First-principles data

With PBEsol+DMFT, we obtain for Zn$_{5}$Mn$_{2}$Sb in I4mm (remark: not the ground state) a maximum long-time d-shell magnetic moment in the paramagnetic phase of 3.304 μB and a largest instantaneous d-electron local moment of 3.465 μB.

With PBEsol+DMFT, we obtain for NiP in Pnma (on the lattice of RuP) a maximum long-time d-shell magnetic moment in the paramagnetic phase of 0.070 μB, a largest instantaneous d-electron local moment of 1.031 μB and an effective mass enhancement of 1.186.

With PBEsol+DMFT, we obtain for Zr$_{2}$Mo$_{2}$C$_{3}$N in R$\bar{3}$m a maximum long-time d-shell magnetic moment in the paramagnetic phase of 0.181 μB, a largest instantaneous d-electron local moment of 1.773 μB and an effective mass enhancement of 1.145.

Calculations on Nb$_{2}$CSe$_{2}$ in R$\bar{3}$m with PBEsol+DMFT yield a maximum long-time d-shell magnetic moment in the paramagnetic phase of 0.000 μB, a largest instantaneous d-electron local moment of 1.671 μB and an effective mass enhancement of 1.054.

Calculations on Y$_{2}$Mo$_{2}$O$_{7}$ pyrochlore (ε_[001] = +1.6%, uniaxial) with PBEsol+DMFT yield a maximum long-time d-shell magnetic moment in the paramagnetic phase of 1.682 μB, a largest instantaneous d-electron local moment of 2.149 μB and an effective mass enhancement of 4.347.

Calculations on Hf2Ir2Co2InSi in P-4m2 with PBEsol+DMFT yield a maximum long-time d-shell magnetic moment in the paramagnetic phase of 0.522 μB, a largest instantaneous d-electron local moment of 1.464 μB and an effective mass enhancement of 1.584.

Calculations on LuPt$_{2}$Ni in P4/mmm with PBEsol+DMFT yield a maximum long-time d-shell magnetic moment in the paramagnetic phase of 0.330 μB, a largest instantaneous d-electron local moment of 1.021 μB and an effective mass enhancement of 1.790.

With PBEsol+DMFT, we obtain for ZrTi$_{5}$Ga$_{2}$O$_{2}$ in Amm2 (cell parameters taken from Hf$_{5}$ZrGa$_{2}$O$_{2}$) a maximum long-time d-shell magnetic moment in the paramagnetic phase of 0.221 μB, a largest instantaneous d-electron local moment of 1.645 μB and an effective mass enhancement of 1.298.

Calculations on LiTiRhSn in F-43m with PBEsol+DMFT yield a maximum long-time d-shell magnetic moment in the paramagnetic phase of 0.016 μB and a largest instantaneous d-electron local moment of 1.630 μB.

With PBEsol+DMFT, we obtain for Mn6Al2BC in R-3m a maximum long-time d-shell magnetic moment in the paramagnetic phase of 2.339 μB and a largest instantaneous d-electron local moment of 2.869 μB.

With PBEsol+DMFT, we obtain for Mn2CoAl3 in P4/mmm (+1.5% biaxial strain in the (001) plane) a maximum long-time d-shell magnetic moment in the paramagnetic phase of 2.175 μB and a largest instantaneous d-electron local moment of 2.705 μB.

With PBEsol+DMFT, we obtain for ZrWCoSi$_{2}$ in I$\bar{4}$m2 ((001)-plane biaxial strain: +3%, cell clamped out of plane) a maximum long-time d-shell magnetic moment in the paramagnetic phase of 0.564 μB, a largest instantaneous d-electron local moment of 1.507 μB and an effective mass enhancement of 1.452.